- amorphous In-Ga-Zn oxide (In:Ga:Zn = 1:3:6), O atom (bonded to 1 In and 3 Zn; 3.47 Å from the defect) at an O vacancy (charge +2; the missing O was bonded to 1 Ga and 3 Zn; nearest metals Zn at 2.3 Å, Zn at 2.5 Å, Zn at 2.6 Å, Ga at 2.8 Å and Zn at 3.2 Å): HSE06 on r2SCAN geometries (remark: such values missed their lab check; a learned potential made the glass; includes a lasting rearrangement of the glass) ¹⁷O quadrupole coupling constant (C_Q) 2.56 MHz
- amorphous In-Ga oxide (In:Ga = 1:2), O atom (bonded to 1 In and 2 Ga; 3.33 Å from the defect) at interstitial H (charge +1; as a hydroxyl; nearest metals Ga at 2.4 Å, Ga at 2.5 Å, In at 2.6 Å, Ga at 2.9 Å and In at 3.3 Å): LAK on r2SCAN geometries (remark: such values missed their lab check; a learned potential made the glass; includes a lasting rearrangement of the glass) ¹⁷O quadrupole coupling constant (C_Q) 5.24 MHz
- a-Ga-Zn-O (cation ratio Ga:Zn = 1:5), O atom (bonded to 1 Ga and 3 Zn at 1.89 to 2.01 Å), pristine, quenched model 5: HSE06 on r2SCAN geometries (remark: such values missed their lab check; a learned potential made the glass) ¹⁷O quadrupole coupling constant (C_Q) 2.91 MHz
- a-In-Zn-O (cation ratio In:Zn = 1:5), O atom (bonded to 1 In and 3 Zn; 1.93 Å from the defect) at interstitial H (charge -1; as a hydroxyl; nearest metals Zn at 2.2 Å, Zn at 2.3 Å, Zn at 2.4 Å, Zn at 2.4 Å and Zn at 2.5 Å): HSE06 on r2SCAN geometries (remark: such values missed their lab check; a learned potential made the glass; metals trap two of the electrons, and in HSE06 such forms are almost never as stable as charge +1; includes a lasting rearrangement of the glass) ¹⁷O quadrupole coupling constant (C_Q) 1.42 MHz
- a-In–Ga–Zn–O with cation ratio In:Ga:Zn = 4:1:1, O atom (bonded to 3 In; 3.69 Å from the defect) at an O vacancy with one H 4.1 Å away (charge -1; as H on metal; the missing O was bonded to 3 In and 1 Ga; the metals nearest to the vacant site are In at 1.6 Å, In at 1.7 Å, In at 2.5 Å, In at 3.3 Å and In at 3.4 Å): r2SCAN (remark: such values missed their lab check; a learned potential made the glass; it may ionize in a larger cell; metals trap two of the electrons, and in HSE06 such forms are almost never as stable as charge +1) ¹⁷O quadrupole coupling constant (C_Q) 5.77 MHz, quadrupolar asymmetry 0.43
- a-In–Ga–Zn–O with cation ratio In:Ga:Zn = 10:1:1, O atom (bonded to 3 In; 3.52 Å from the defect) at an O vacancy holding one H (charge -1; as H on metal; the missing O was bonded to 4 In; nearest metals In at 2.0 Å, In at 2.5 Å, In at 2.5 Å, Ga at 2.7 Å and In at 3.2 Å): r2SCAN (remark: such values missed their lab check; a learned potential made the glass; it may ionize in a larger cell; metals trap two of the electrons, and in HSE06 such forms are almost never as stable as charge +1; includes a lasting rearrangement of the glass) ¹⁷O quadrupole coupling constant (C_Q) 5.17 MHz, quadrupolar asymmetry 0.36
- amorphous In-Zn oxide (In:Zn = 1:3), O atom (bonded to 2 In and 2 Zn; 2.59 Å from the defect) at an O vacancy holding one H (charge -1; as H on metal; the missing O was bonded to 1 In and 3 Zn; nearest metals In at 1.5 Å, Zn at 1.8 Å, Zn at 1.9 Å, Zn at 2.2 Å and In at 3.3 Å): r2SCAN (remark: such values missed their lab check; a learned potential made the glass; it may ionize in a larger cell; metals trap two of the electrons, and in HSE06 such forms are almost never as stable as charge +1; the sign means little, as η is near 1) ¹⁷O quadrupole coupling constant (C_Q) -1.87 MHz, quadrupolar asymmetry 0.92
- Ga$_2$O$_3$ in the amorphous state, O atom (bonded to 3 Ga; 2.78 Å from the defect) at an O vacancy (charge 0; the missing O was bonded to 3 Ga; nearest metals Ga at 1.4 Å, Ga at 1.6 Å, Ga at 2.3 Å, Ga at 3.1 Å and Ga at 3.6 Å): HSE06 on r2SCAN geometries (remark: such values missed their lab check; a learned potential made the glass) ¹⁷O quadrupole coupling constant (C_Q) 5.07 MHz